[r2SCAN+rVV10] C15H16N2O2 (space group P21): shortest C–H distance = 1.08 Å, shortest C–O distance = 1.22 Å, shortest C–N distance = 1.33 Å, closest C–C contact distance = 1.38 Å
[r2SCAN meta-GGA] intermetallic Ba3Cu2Ga3 (space group C2/m): shortest Cu–Ga distance = 2.44 Å, shortest Ba–Cu distance = 3.13 Å, shortest Ba–Ga distance = 3.46 Å
[r2SCAN meta-GGA] Sc9Hf2Zr (space group P4/mmm): shortest Sc–Hf distance = 3.20 Å, closest Sc–Sc contact distance = 3.20 Å, shortest Sc–Zr distance = 3.23 Å
[r2SCAN meta-GGA] Y3NiAl3Sn2 (space group P-62m): shortest Ni–Al distance = 2.65 Å, shortest Y–Ni distance = 2.79 Å, shortest Al–Sn distance = 2.93 Å
[r2SCAN meta-GGA] Rb2CrTe3O12 (space group R-3m): shortest Te–O distance = 1.88 Å, shortest Cr–O distance = 1.90 Å, shortest Rb–O distance = 3.04 Å
[r2SCAN+rVV10] rubidium copper gold arsenide Rb4CuAuAs2 (space group C2/m): shortest Cu–As distance = 2.33 Å, shortest Au–As distance = 2.50 Å, shortest Rb–As distance = 3.51 Å
[r2SCAN meta-GGA] intermetallic Fe2NiGa (space group F-43m): closest Fe–Fe contact distance = 2.48 Å, shortest Fe–Ga distance = 2.48 Å, shortest Fe–Ni distance = 2.48 Å
[r2SCAN meta-GGA] yttrium iridium palladium germanide Y2Ir3PdGe4 (space group P-4m2): shortest Ir–Ge distance = 2.39 Å, shortest Pd–Ge distance = 2.51 Å, shortest Y–Ir distance = 3.18 Å
[r2SCAN meta-GGA] scandium iridium silicide Sc2IrSi (space group Amm2): shortest Ir–Si distance = 2.42 Å, shortest Sc–Ir distance = 2.78 Å
[r2SCAN meta-GGA] intermetallic CaCuIn (space group Pnma): shortest Cu–In distance = 2.72 Å, shortest Ca–Cu distance = 3.09 Å
[r2SCAN meta-GGA] rubidium copper gold oxide Rb7CuAu4O2 (space group Immm): shortest Cu–O distance = 1.80 Å, shortest Rb–O distance = 2.74 Å, shortest Rb–Au distance = 3.47 Å
[r2SCAN meta-GGA] Sc4Rh2PtAu (space group R-3m): shortest Sc–Rh distance = 2.78 Å, shortest Sc–Pt distance = 2.79 Å, shortest Sc–Au distance = 2.85 Å
[r2SCAN meta-GGA] calcium magnesium silicide CaMg2Si2 (space group I4/mmm): closest Si–Si contact distance = 2.39 Å, shortest Mg–Si distance = 2.71 Å, shortest Ca–Si distance = 3.32 Å
[r2SCAN meta-GGA] LiPdF4 (space group P21/c): shortest Pd–F distance = 1.94 Å, shortest Li–F distance = 1.98 Å
[r2SCAN+U+rVV10] thallium barium manganese bromide TlBaMnBr5 (space group C2/c): shortest Mn–Br distance = 2.51 Å, shortest Ba–Br distance = 3.09 Å, shortest Tl–Br distance = 3.15 Å
[r2SCAN+U+rVV10] magnesium chromium tin chloride MgCrSnCl6 (space group Cc): shortest Cr–Cl distance = 2.40 Å, shortest Mg–Cl distance = 2.47 Å, shortest Sn–Cl distance = 2.68 Å